{"compound": "amorphous In-Ga oxide (In:Ga = 1:1)", "system": "Ga atom (bonded to 4 O; 2.85 Å from the defect) at interstitial H (charge +1; as a hydroxyl; nearest metals Ga at 2.3 Å, Ga at 2.3 Å, Ga at 2.5 Å, Ga at 2.9 Å and In at 3.2 Å)", "method": "LAK on r²SCAN geometries", "remark": "such values missed their lab check; a learned potential made the glass", "quadrupole coupling C_Q of ⁷¹Ga [MHz]": -16.0}
{"compound": "4H-SiC", "space_group": "P63mc", "system": "As on Si's site next to a vacancy of Si, 4H polytype, charge -2, spin 1/2, on the quasi-cubic site of Si and the quasi-cubic site of Si, about C1 symmetry, nucleus: C with 3 Si at 1.78 Å, 3.38 Å from the atom with the most spin", "method": "hybrid DFT (HSE06)", "isotropic ¹³C hyperfine coupling a [MHz]": 19.7, "axial ¹³C hyperfine coupling b (A∥ = a + 2b) [MHz]": 9.21, "net spin on the atom (in its Voronoi cell) [electrons]": 0.095, "net s spin on the atom (in its PAW sphere) [electrons]": 0.004, "net p spin on the atom (in its PAW sphere) [electrons]": 0.051}
{"compound": "ordered In0.125Al0.875N", "space_group": "#8", "system": "Ni at the In position, chemically ordered alloy", "method": "hybrid DFT (HSE06)", "remark": "this method missed its lab check on levels", "emission width at 300 K (hole capture at charge -1) [eV]": 0.56}
{"compound": "single Ir adatom at an Ag-substituted B-type step of Ir(111), with every second edge atom replaced by Ag", "method": "transition-state theory on PBEsol with r²SCAN+rVV10's prefactor", "remark": "the same calculation in r2SCAN+rVV10 missed its lab check on barriers; the adatom is metastable, as it's lower once it enters or rearranges the surface; the added element's arrangement is assumed", "rate per path of descending the step by a hop (25 °C) [s⁻¹]": 5.8e-17, "rate per path of descending the step by a hop (100 °C) [s⁻¹]": 3.4e-11, "rate per path of descending the step by a hop (250 °C) [s⁻¹]": 0.00013, "rate per path of descending the step by a hop (400 °C) [s⁻¹]": 0.57}
{"compound": "the reactant complex of the gas-phase protolysis NbF5 + N2H4 → Nb(NH2NH)F4 + HF", "system": "singlet", "method": "ωB97M-V//ωB97X-D3(BJ)", "remark": "not checked against measurements", "enthalpy at 298 K relative to the separated reactants [kJ/mol]": -124.2}
{"compound": "gas-phase reaction Al(CH3CH(CH3)O)I2 → Al(CH3)I2 + CH3CHO", "method": "r²SCAN+rVV10//PBE0-D3(BJ)", "remark": "not checked against measurements", "reaction enthalpy at 298 K [kJ/mol]": 165.5}
{"compound": "α-AlF3", "space_group": "#167", "system": "Na at the Al position", "method": "hybrid DFT (HSE06)", "remark": "this charge state isn't settled", "distance from the Na atom to its nearest neighbour, F (charge +2) [Å]": 2.08, "displacement of the Na atom from the lattice site (charge +2) [Å]": 0.44, "distance from the Na atom to its nearest neighbour, F (charge +1) [Å]": 2.00, "displacement of the Na atom from the lattice site (charge +1) [Å]": 0.53, "distance from the Na atom to its nearest neighbour, F (charge 0) [Å]": 2.01, "displacement of the Na atom from the lattice site (charge 0) [Å]": 0.34}
{"compound": "NaTl", "space_group": "#227", "system": "cell and coordinates from the r²SCAN meta-GGA", "method": "LAK + Boltzmann transport with a constant mean free path", "remark": "the same calculation in r2SCAN missed its lab check; the lattice has imaginary phonons at 295 K in one or more functionals", "ordinary weak-field Hall coefficient at 295 K (negative if electron-like) [×10⁻¹⁰ m³/C]": -7.81}